Within r2SCAN+rVV10, pyrite-type PtN$_2$ is found to have a calculated largest E$_g$ near the Fermi energy of 1.594 eV and a calculated HOMO-LUMO gap of 1.594 eV.

Within r2SCAN+SOC, a (110)-oriented orthorhombic Pd$_2$B surface (Pnnm, #58) (13.8 Å thick) is found to have an electron work function of 4.3 eV.